{"compound": "WAlN₂", "space_group": "P3m1", "system": "(112̄0) surface plane, 4.5 Å slab", "method": "GGA-PBEsol", "nearest-neighbor distance averaged over all atoms [Å]": 1.867, "extent of the slab's atomic coordinates along the surface normal [Å]": 3.222, "smallest interatomic separation [Å]": 1.826}
{"compound": "ScSbSeTe2", "system": "sheet", "method": "GGA-PBE", "cell length a [Å]": 4.104, "lattice parameter b [Å]": 7.216, "nearest-neighbor distance averaged over all atoms [Å]": 2.862, "height difference Δz between the highest and lowest atoms [Å]": 7.028, "average bond length from Sc to its 6 closest atoms [Å]": 2.893}
{"compound": "CuPt-ordered InP₀.₅As₀.₅", "system": "(112̄0) surface plane, 6.3 Å slab", "method": "HSE06@PBE", "theoretical smallest direct gap [eV]": 1.461}
{"compound": "ordered Cd₀.₂Hg₀.₄Zn₀.₄Te", "space_group": "Cm", "system": "(010) surface plane, 8.8 Å slab", "method": "DFT-LDA", "nearest-neighbor distance averaged over all atoms [Å]": 2.635, "extent of the slab's atomic coordinates along the surface normal [Å]": 7.301, "smallest interatomic separation [Å]": 2.544}
{"compound": "orthorhombic yttrium nickelate perovskite", "method": "SevenNet-0 (machine-learned potential)", "atomic volume [Å³ per atom]": 11}
{"compound": "Ge₃Si₆C", "space_group": "Cm", "system": "neutral interstitial hydrogen atom, 30-atom supercell, referenced to the pure elements", "method": "PET-OMat-S (machine-learned potential)", "defect formation enthalpy ΔH_f [eV]": -0.2}
{"compound": "TlBiF₄", "space_group": "P4̄2₁m", "method": "SevenNet-0 (machine-learned potential)", "bulk modulus [GPa]": 32}
{"compound": "orthorhombic tridymite (SiO2)", "space_group": "C2221", "method": "TPSS", "remark": "doubtful: it includes the strain energy of another functional's geometry", "E_f [eV/atom]": -2.9, "lab value": "SiO2 (phase not stated): formation enthalpy = -910.7 kJ/mol (298 K)"}
{"compound": "TiSeS", "system": "sheet", "method": "GGA-PBE", "IP [eV]": 6.0}
{"compound": "strontium nitride fluoride", "space_group": "R3̄m", "method": "PBE0@PBE", "theoretical band-gap energy [eV]": 3.2}
{"compound": "TiTaSi₄", "space_group": "P2/c", "system": "(010) surface plane, 8.6 Å slab", "method": "GGA-PBEsol", "near-Fermi-level density of states (DOS, window half-width ≈ 0.2 eV) [states/eV per atom]": 0.670}
{"compound": "GeSiN₂O", "space_group": "Cm", "method": "GGA-PBEsol", "atomic volume [Å³ per atom]": 13}